Simulation summary

Q: What does r2SCAN give for the (001) facet of LaCuGe2 (Cmcm) (8.4 Å film)?
A: The mean distance to the nearest neighbour is 2.607 Å, the distance between the film's outermost nuclei is 6.460 Å and the shortest distance between two atoms is 2.403 Å.

Task: estimate the r2SCAN result for the (11-20) facet of CaLa2P (R-3m) (4.0 Å film).
Answer: mean distance to the nearest neighbour 3.057 Å, distance between the film's outermost nuclei 1.986 Å and shortest distance between two atoms 2.790 Å